formula  case  method  remark  I_IR per cell (E ⊥ surface) [km/mol]
OH-terminated amorphous SiO₂ (4.1 OH nm⁻²)  band of the antisymmetric C-H stretch of CH2 bonded to C and N (2 modes per cell) at the reacting site after the step O-H* + SiMe3(NEt2) → O-SiMe2(NEt2)* + CH4, 1.5 nm² cell  rev-vdW-DF2  not checked against measurements; one small patch, and a learned potential made the glass; the product may have lower forms  6.0